Simulation summary

Ga3InAs4 at +1.5% strain / HSE with spin-orbit coupling, exact exchange interpolated by composition / min(ΔEΓX, ΔEΓL) 0.590 eV
Ga2AsSb at +1.7% strain / HSE with spin-orbit coupling, exact exchange interpolated by composition / min(ΔEΓX, ΔEΓL) 0.181 eV